Crystal	Space group	Case	Theory	Remark	Result
bare Mo(110) surface	-	N atom (bonded to 2 C and Ta) of intact adsorbed Ta(NtBu)(NEt2)3, surface coverage 0.65 nm⁻²	RPBE ΔSCF on r²SCAN+rVV10 geometries	not checked against measurements	core-level N 1s binding-energy shift (relative to N bonded to 2 C and Ta in gaseous Ta(NtBu)(NEt2)3, after adding the adsorbate-free surface's work function) -0.36 eV
cell of 16 TiO<sub>2</sub> units in the α-PbO<sub>2</sub> structure with 1 Ti exchanged for Bi and 1 O for F	-	most favorable arrangement found, no external stress	HSE06 on r²SCAN+rVV10 geometries	the same calculation in r2SCAN+rVV10 missed its lab check; the rutile cell can't hold a distortion that may lower it; these methods wrongly put other TiO2 phases below rutile; the α-PbO2-type cell's phonons weren't tested	total energy with respect to the rutile phase -17.3 meV per formula unit
the reaction SiH2I2* → SiHI2* + H* on Si-terminated PtSi(011) (axes b < a < c) precovered with 3.8 CH2CHCH2 per nm²	-	1.58 nm² cell	r²SCAN+rVV10//rev-vdW-DF2	the same calculation in rev-vdW-DF2 missed its lab check on clean surfaces' barriers; the barrier may be too high, as the path starts above the reactants' lowest state; the layer rearranges into a higher form than its reference, and a lower one may exist	energy barrier for the surface reaction from the adsorbed initial state 1.13 eV; activation barrier for the back reaction starting from separately adsorbed products 1.73 eV; transition-state energy relative to the gas-phase reactant 0.55 eV
amorphous SiO<sub>2</sub> surface carrying 4.1 × 10¹⁴ OH/cm²	-	band of the Si-O stretch of OH bonded to Si (the lower in wavenumber of 2 such; one mode per cell) at the reacting site after the step O-H* + Hf(NEtMe)4 → O-Hf(NEtMe)3* + HNEtMe, simulation cell of 1.5 nm²	rev-vdW-DF2	not checked against measurements; one small patch, and a learned potential made the glass; the product may have lower forms	IR intensity per cell with the field normal to the surface 4.7 km/mol
sapphire (Al<sub>2</sub>O<sub>3</sub>)	-	Ag at an interstitial site, charge +2, spin 1/2, about Ci symmetry, nucleus: O with 4 Al at 1.84 to 1.98 Å, 4.63 Å from the atom with the most spin, mean of 2 alike	r²SCAN on HSE06 geometries	-	¹⁷O quadrupole coupling constant 2.22 MHz; local spin population from Voronoi analysis 0.007 electrons
a-InGaZnO<sub>4</sub> obtained at a quenching rate of 3 K ps⁻¹	-	In atom (bonded to 5 O at 2.10 to 2.18 Å), quenched sample no. 6, free of defects	HSE06 on r²SCAN geometries	such values missed their lab check, which had only other elements; a learned potential made the glass	¹¹⁵In nuclear quadrupole coupling constant (C_Q) 336 MHz
monoclinic ZrO<sub>2</sub>	-	C–Mg defect pair (C<sub>O</sub>–Mg<sub>Zr</sub>), charge 0, spin 1, on the O site with 3 Zr at a mean 2.09 Å, about C1 symmetry, nucleus: Mg with 6 O at 2.00 to 2.34 Å and 1 C at 2.40 Å, part of the defect, 2.4 Å from the atom with the most spin	DD-PBE0 on HSE06 geometries	-	local spin population from Voronoi analysis 0.022 electrons
gaseous Ir(SiH3)(CO)2	-	name: dicarbonyl(silyl)iridium	G0W0@ωB97X-D3(BJ)//ωB97X-D3(BJ)	not checked against measurements	ionisation energy of occupied level 7, counted from the highest, degenerate levels grouped 12.4 eV; ionisation energy of occupied level 8, counted from the highest, degenerate levels grouped 15.1 eV; ionisation energy of occupied level 9, counted from the highest, degenerate levels grouped 16.1 eV; ionisation energy of occupied level 10, counted from the highest, degenerate levels grouped 17.1 eV; ionisation energy of occupied level 11, counted from the highest, degenerate levels grouped 17.8 eV; ionisation energy of occupied level 12, counted from the highest, degenerate levels grouped 19.1 eV
a-InGaZnO (In:Ga:Zn = 1:2:1)	-	O atom (of those within 4 Å) whose 1s level changes most at an O vacancy holding one H (charge +1)	LAK ΔSCF on r²SCAN geometries	not checked against measurements; a learned potential made the glass; without the cell's charged background, about 0.2 eV higher per unit of positive charge; some sites include a lasting rearrangement of the glass	ΔE<sub>B</sub>(O 1s) relative to the O average in the defect-free film (mean of 24 sites) 0.25 eV; O 1s chemical shift with respect to the average O 1s binding energy in the defect-free film, lowest of 24 sites -0.93 eV; highest of 24 site-resolved oxygen 1s binding-energy shifts, with the oxygen mean in the defect-free film taken as zero 1.12 eV; ΔBE(O 1s) vs. the defect-free film's O mean, avg. of the 5 sites bonded to 2 Ga + 1 Zn 0.29 eV; ΔBE(O 1s) vs. the defect-free film's O mean, avg. of the 3 sites bonded to 2 In + 1 Ga 0.11 eV; O 1s BE shift vs. the defect-free film's O mean (average of the 3 sites with 1 In, 1 Ga, and 1 Zn nearest neighbors) 0.27 eV
Ti(cyclo[CCHCHCHCH])Cp adsorbed on Si/Ti-terminated Ti5Si3(0001)	-	-	rev-vdW-DF2	the program warned about an electronic state; an adsorbate's ring lies on the surface, and has nearly left its metal	nearest surface Si distance from adsorbate Ti 2.60 angstrom; shortest Ti-Ti bond length at the adsorbate/surface interface 2.71 angstrom; nearest surface Si distance from adsorbate C 2.07 angstrom; nearest surface Ti distance from adsorbate C 2.29 angstrom; maximum Ti-C bond length within the adsorbate 2.46 angstrom; maximum C-C bond length within the adsorbate 1.49 angstrom
amorphous oxide of Ga and Zn in the atomic ratio 5:1	-	O atom (bonded to 3 Ga; 3.03 Å from the defect) at interstitial H (charge -1; as a hydroxyl; nearest metals Zn at 2.5 Å, Ga at 2.5 Å, Ga at 2.6 Å, Ga at 2.6 Å and Ga at 2.8 Å)	DFT (r2SCAN)	such values missed their lab check; a learned potential made the glass; metals trap two of the electrons	NQCC C_Q for ¹⁷O 4.80 MHz; η (EFG) 0.52
polar orthorhombic (Pca21) Hf0.25Zr0.75O2 with La on 6.25% of the cation sites and compensating vacancies on 1.56% of the O sites	-	stress-free, one quasi-random Zr23Hf7La2O63 cell, lowest unconstrained path found for polarization reversal in 32 formula units	HSE06 on r²SCAN+rVV10 geometries	-	calculated band gap (at the transition state) 5.27 eV
hydroxyl-terminated wurtzite ZnO(0001) with bridging OH at a surface density of 5.6 nm⁻²	-	Cl atom (bonded to Zn of the surface) of reacted SiH2Cl2 (split into ClH2Si (on O) and Cl (on Zn)), surface coverage 0.92 nm⁻²	r²SCAN ΔSCF on r²SCAN+rVV10 geometries	its lab check passed, but had no case like this; the slab has an unscreened polarization field; the slab's own field lowers the top's lines by roughly 0.2 eV against the substrate's; other products may be lower	binding energy E<sub>b</sub> of the chlorine 2p3/2 level with respect to the vacuum level of the surface without adsorbates (calibrated to one measured line) 201.52 eV
migration of P atoms through the bulk rhodium lattice	-	-	DFT (r2SCAN)	this method missed its lab check	activation enthalpy of diffusion, including any defect formation enthalpy 2.08 eV
TiN	Fm-3m	ordered alloy formed by replacing 1 out of every 8 Ti atoms with Al, neutral Ti7AlN8 cell of symmetry Fm-3m, in tension along [100], other stresses relaxed	DFT (r2SCAN)	-	transverse strain along [010] at 1% tensile strain -0.2 %; transverse strain along [010] at 2.5% tensile strain -0.4 %; transverse strain along [010] at 5% tensile strain -0.9 %; transverse strain along [010] at 7.5% tensile strain -1.2 %; transverse strain along [010] at 10% tensile strain -1.5 %; transverse strain along [010] at 12.5% tensile strain -1.8 %
4H-SiC	P6<sub>3</sub>mc	Sc–F defect pair (Sc<sub>Si</sub>–F<sub>i</sub>), 4H polytype, charge 0, C1 symmetry, local vibrational mode: the only one, mainly a stretch of C-F	DFT (r2SCAN)	-	mode kinetic energy fraction on the defect F 0.52; fractional contribution to the mode kinetic energy from a C neighbour 1.43 Å away from the F of the defect 0.39; inclination to the c axis of the motion of the fluorine atom in the defect 4 deg